Computed values

| crystal | system | theory | remark | minimum Al–Mo separation [angstrom] | net atomic charge of the Al solute from Bader analysis [e] | change in grain boundary normal expansion with respect to the clean boundary [angstrom] |
|---|---|---|---|---|---|---|
| Al-doped Σ3 (110) twist grain boundary of bcc Mo | substituting for Mo, 1.19 solute atoms per nm² | DFT-r2SCAN | the solute's site lies off the boundary plane | 2.70 | 1.03 | -0.01 |